Crystal; Case; Theory; Result
WCl5 + CH3C(O)OH → W(CH3C(O)O)Cl4 + HCl (protonolysis, gas phase); -; ωB97X-D3(BJ); "newly formed W–O bond distance in product 1 2.10 angstrom; MBO of the newly formed W–O bond in product 1 1.24; partial atomic charge (Hirshfeld) on W in product 1 0.55 e; length of the newly formed H–Cl bond in the second product 1.28 angstrom; second-product Mayer bond order for the newly created H–Cl bond 0.99"
third transition state in the aqueous cleavage of the W-O bond of WO2(OH)-OWO2OH (a cluster model of WO3) by H2O2, with the O-O bond of H2O2 kept intact; "3 further explicit waters, etchant at 1 mol/L, a path on which the metal first binds the new group; at this point: W-O breaks and H transfer"; B3LYP-D4/C-PCM; "W-O bond distance (bond to the leaving group) 1.919 angstrom; magnitude of the imaginary wavenumber 470 1/cm"